gaseous nacnac (name: the neutral radical of the N,N'-dimethyl-2,4-pentanediiminato ligand) was studied in G0W0@ωB97X-D3(BJ)//ωB97X-D3(BJ) (remark: not checked against measurements), where its BE of occupied level 13 (levels counted from the highest, degeneracies grouped) equals 14.1 eV, its BE of occupied level 14 (levels counted from the highest, degeneracies grouped) equals 14.5 eV, its BE of occupied level 15 (levels counted from the highest, degeneracies grouped) equals 15.0 eV, its BE of occupied level 16 (levels counted from the highest, degeneracies grouped) equals 15.0 eV, its BE of occupied level 17 (levels counted from the highest, degeneracies grouped) equals 15.5 eV and its BE of occupied level 18 (levels counted from the highest, degeneracies grouped) equals 15.9 eV.